SrSb2S4 (R-3m) was studied in r²SCAN+rVV10 (remark: without LO-TO splitting), where its top optical phonon equals 283 cm-1. Cu$_2$AsPS$_2$ (C222$_1$) was studied in r2SCAN meta-GGA, where its energy of formation equals -0.2 eV/atom.